Q: What does r²SCAN give for the CuCdAlTe3 (011) surface (C222)?
A: The surface formation energy is 0.35 J m⁻².

Task: estimate the r²SCAN result for the MnFe2B4 (112) surface (Immm).
Answer: surface formation energy 1.98 J m⁻²

Q: What does r²SCAN give for the Sc2Ni4Ga3 (101) surface (Cmce) (spin-restricted)?
A: The surface formation energy is 1.54 J m⁻².

Q: What does r²SCAN+rVV10 give for the (310) surface of PrPd2Sn4 (Cmcm)?
A: The surface formation energy is 1.13 J m⁻².

Q: What does r²SCAN+rVV10 give for the ordered Cd0.2Zn0.8Te (11-21) surface (P3m1)?
A: The surface formation energy is 0.41 J m⁻².

Q: What does r²SCAN+rVV10 give for the Nb8Mo (001) surface (Fmmm)?
A: The surface formation energy is 2.53 J m⁻².

Task: estimate the r²SCAN+U result for the BeCr2O4 (100) surface (Pnma).
Answer: surface formation energy 2.12 J m⁻²

Task: estimate the r²SCAN+rVV10 result for the Nb6MoRu (12-38) surface (R-3m).
Answer: surface formation energy 3.05 J m⁻²

Q: What does r²SCAN+rVV10 give for the Ga4SnSb2Te (112) surface (I-42m) (remark: may be polar)?
A: The surface formation energy is 0.73 J m⁻².

Task: estimate the r²SCAN+rVV10 result for the (121) surface of Cu2GaBS4 (I-4) (remark: may be polar).
Answer: surface formation energy 0.91 J m⁻²

Task: estimate the r²SCAN result for the FePt4 (121) surface (I4/m).
Answer: surface formation energy 1.64 J m⁻²

Task: estimate the r²SCAN result for the (100) surface of HfZrC (C2/m).
Answer: surface formation energy 1.72 J m⁻²

Task: estimate the r²SCAN result for the ordered Cd0.2Zn0.8O (21-30) surface (P3m1).
Answer: surface formation energy 1.00 J m⁻²

Q: What does r²SCAN give for the HoCrO4 (310) surface (I4_1/amd)?
A: The surface formation energy is 0.78 J m⁻².

Task: estimate the r²SCAN+rVV10 result for the Na2PtS2 (011) surface (Cmc2_1) (remark: may be polar).
Answer: surface formation energy 0.66 J m⁻²

Q: What does r²SCAN give for the BaSrLuBiO6 (110) surface (Pc)?
A: The surface formation energy is 1.21 J m⁻².

Task: estimate the r²SCAN result for the CaZr2Ir2 (103) surface (I4/mmm).
Answer: surface formation energy 1.48 J m⁻²

Q: What does r²SCAN give for the orthorhombic YF3 (101) surface (Pnma)?
A: The surface formation energy is 0.65 J m⁻².

Q: What does r²SCAN give for the HgIn4Te3 (100) surface (C2/m)?
A: The surface formation energy is 0.18 J m⁻².

Task: estimate the r²SCAN result for the (01-11) surface of InAl2F9 (P321).
Answer: surface formation energy 0.92 J m⁻²

Task: estimate the r²SCAN result for the AgMgGaTe3 (101) surface (Cc).
Answer: surface formation energy 0.33 J m⁻²

Task: estimate the r²SCAN result for the ScNi4In (311) surface (F-43m) (spin-restricted).
Answer: surface formation energy 1.92 J m⁻²

Q: What does r²SCAN give for the ordered Zr0.25Ti0.75N (01-15) surface (R-3m)?
A: The surface formation energy is 1.84 J m⁻².

Q: What does r²SCAN give for the Pt4B3 (10-1) surface (C2/c)?
A: The surface formation energy is 0.92 J m⁻².